Task: estimate the HISS result for Pt3In in Cmmm (remark: doubtful: it includes the strain energy of another functional's geometry).
Answer: energy relative to the Pm-3m phase 96.78 meV/atom

Task: estimate the PBEsol+SOC result for VZn<sub>3</sub> in No. 194 (remark: doubtful: it includes the strain energy of another functional's geometry).
Answer: energy relative to the Pm-3m phase 86.99 meV/atom

Task: estimate the r2SCAN meta-GGA result for KTO (KTaO<sub>3</sub>) in No. 65.
Answer: energy relative to the Pm-3m phase 39.51 meV/atom